Calculated properties

ZrMoAl6 in P4/mmm; r2SCAN; formation enthalpy -0.41 eV per atom
Fe15O16 in P1; r2SCAN+U; hole effective mass along a direction 6° from [11−1] 23 m_0